DFT results

crystal	functional	shortest film–substrate distance [Å]	potential step due to the interface dipole [eV]
P43212 ZnP2(001) on P41212 SiO2(001)	r2SCAN+rVV10	1.95	-2.21